DFT results

B2GP-PLYP-D3(BJ)//ωB97X-D3(BJ) gives gaseous Mo(PF3) (name: (trifluorophosphine)molybdenum) (remark: a ground state's spin is unsure) an E_elec(S=3) − E_elec(S=2) of 0.12 eV.

r²SCAN-D4//ωB97X-D3(BJ) predicts that gaseous Mo(allyl)⁻ (quintet, anion of: (allyl)molybdenum) (remark: a ground state's spin is unsure) has an E_elec(S=3) − E_elec(S=2) of 0.26 eV.

ωB97M-V//ωB97X-D3(BJ) predicts that gaseous Mo(NH2)⁻ (quintet, anion of: amidomolybdenum) has an E_elec(S=3) − E_elec(S=2) of 0.37 eV.

B2GP-PLYP-D3(BJ)//ωB97X-D3(BJ) predicts that gaseous MnI2⁺ (quintet, cation of: manganese diiodide) has an E_elec(S=3) − E_elec(S=2) of 0.14 eV.

B2GP-PLYP-D3(BJ)//ωB97X-D3(BJ) gives gaseous MnBr2⁺ (quintet, cation of: manganese dibromide) an E_elec(S=3) − E_elec(S=2) of 0.15 eV.

ωB97M-V//ωB97X-D3(BJ) predicts that gaseous MoCl(NCMe)⁻ (quintet, anion of: (acetonitrile)chloromolybdenum) (remark: spin-contaminated) has an E_elec(S=3) − E_elec(S=2) of 0.45 eV.

B2GP-PLYP-D3(BJ)//ωB97X-D3(BJ) gives gaseous WI⁻ (quintet, anion of: tungsten monoiodide) (remark: a ground state's spin is unsure) an E_elec(S=3) − E_elec(S=2) of 0.13 eV.

ωB97M-V//ωB97X-D3(BJ) predicts that gaseous Mo(CNMe) (name: (methyl isocyanide)molybdenum) (remark: a ground state's spin is unsure) has an E_elec(S=3) − E_elec(S=2) of 0.11 eV.

ωB97M-V//ωB97X-D3(BJ) gives gaseous W(PH3) (name: (phosphine)tungsten) (remark: a ground state's spin is unsure; the neutral has a lower form) an E_elec(S=3) − E_elec(S=2) of 0.17 eV.

B2GP-PLYP-D3(BJ)//ωB97X-D3(BJ) gives gaseous Mn(CO)⁻ (quintet, anion of: carbonylmanganese) an E_elec(S=3) − E_elec(S=2) of 0.19 eV.

PBE0-D3(BJ)//ωB97X-D3(BJ) gives gaseous MoMe⁻ (quintet, anion of: methylmolybdenum) an E_elec(S=3) − E_elec(S=2) of 0.14 eV.

ωB97M-V//ωB97X-D3(BJ) gives gaseous Fe(acac)⁻ (quintet, anion of: (acetylacetonato)iron) an E_elec(S=3) − E_elec(S=2) of 0.43 eV.